* niobium vanadium oxide Nb2VO6 (C2/m): PBEsol formation energy -2.47 eV/atom
* Hf2Zr3S7Se3 (Cm): MS0 (remark: doubtful) mean electron effective mass 0.61 m_e
* SrCoSeO6 (P312): r2SCAN (remark: doubtful: the run may have ended in a false, metastable or unconverged electronic or spin state) density of states within about 0.4 eV of the Fermi level 0.313 states/eV per atom, spin polarisation near the Fermi level -95.01 %, largest spin moment on one atom 0.656 μB
* VPt4 (I4/m): BEEF-vdW (remark: doubtful: it includes the strain energy of another functional's geometry) formation energy -0.32 eV/atom
* ordered ZrI0.5Br2.5 (Amm2), Te_I, 1/4 substitution: rVV10 density of states within about 0.4 eV of the Fermi level 0.428 states/eV per atom
* intermetallic Rh2Cu2Zn3(0001) surface (R-3m), film thickness 6.0 Å: LDA density of states within about 0.2 eV of the Fermi level 0.685 states/eV per atom
* silver aluminum selenide (AgAlSe2) (R-3m): WC (remark: doubtful: it includes the strain energy of another functional's geometry) formation energy -0.51 eV/atom
* strontium magnesium gold germanide SrMgAu2Ge2 (P-3m1): r2SCAN density of states within about 0.2 eV of the Fermi level 0.347 states/eV per atom
* intermetallic Fe2PdMn5Co (Cm): PBEsol (remark: doubtful) mean distance from Mn to its 12 nearest neighbours 2.496 Å, mean distance from Co to its 12 nearest neighbours 2.480 Å
* intermetallic Pd7AuIn4 (Cm), closely spaced impurity pair: r2SCAN lattice constant a 11.33 Å, lattice constant b 8.504 Å, lattice constant c 10.09 Å, shortest distance between the two Au atoms 2.860 Å
* intermetallic Ru4Ir4Co, (100)-oriented slab, ~8 Å thick, indexed on the ordered crystal's axes, outermost Ir replaced by Rh: PBEsol net magnetic moment 0.11 μB/atom
* gold copper germanide Au8CuGe2 (C2/m), Cu_i^{0}, vs. pure elements, 33 atoms/cell: HSE06 (remark: doubtful: it includes the strain energy of another functional's geometry) formation energy 0.05 eV